Calculated properties

When a Zn atom (with a share of the trapped electrons; neighbours O at 1.92, 1.94 and 2.02 Å; nearest metal In at 2.64 Å; 1.94 Å from the defect) at an O vacancy holding one H (charge -1; as H on metal; the missing O was bonded to 1 In, 1 Ga and 1 Zn; nearest metals In at 1.5 Å, Ga at 1.7 Å, Zn at 1.9 Å, Zn at 3.4 Å and Zn at 3.4 Å) in a-InGaZnO4 (low density, 5.24 g/cc) is calculated with LAK on r2SCAN geometries (remark: such values missed their lab check; a learned potential made the glass; metals trap two of the electrons, and in HSE06 such forms are almost never as stable as charge +1), the quadrupole coupling C_Q of ⁶⁷Zn is 15.5 MHz and the field-gradient asymmetry η is 0.70.